Simulation summary

LAK + defect scattering theory run on Al5W (P6322), W vacancy (remark: not checked against measurements; only the initial slope, as a whole at.% may add far less) finished: average residual resistivity per at.% over crystal directions, dilute limit = 103 μΩ cm per at.%
B2GP-PLYP-D3(BJ)//ωB97X-D3(BJ) run on gas-phase dissociative electron attachment e⁻ + CuCp(C2Me2) → Cu(C2Me2) + Cp⁻, C2Me2: 2-butyne (remark: not checked against measurements) finished: thermochemical reaction threshold ΔE(0 K) = 1.91 eV
LAK on r²SCAN geometries run on a-InGaZnO (In:Ga:Zn = 3:1:2), O atom (bonded to 1 In, 1 Ga and 1 Zn; 2.87 Å from the defect) at an O vacancy (charge +2; the missing O was bonded to 1 In and 3 Zn; nearest metals Zn at 2.2 Å, In at 2.3 Å, Zn at 2.5 Å, Zn at 2.5 Å and Zn at 3.4 Å) (remark: such values missed their lab check; a learned potential made the glass) finished: ¹⁷O quadrupolar coupling constant C_Q = 5.21 MHz
r2SCAN meta-GGA run on InGaZnO4 in the amorphous state, O atom (bonded to 2 In and 1 Ga; 3.54 Å from the defect) at an O vacancy holding two H (charge 0; as one H on metal and a hydroxyl; the missing O was bonded to 3 In; nearest metals In at 2.0 Å, In at 2.1 Å, In at 2.3 Å, Zn at 3.0 Å and Zn at 3.2 Å) (remark: not checked against measurements; a learned potential made the glass; it may ionize in a larger cell; includes a lasting rearrangement of the glass; with the core hole its sign may differ) finished: initial-state O 1s core-level binding energy shift relative to the O average in the defect-free film = -0.02 eV, O 1s binding energy shift in the initial-state approximation, relative to the same atom without the defect = 0.37 eV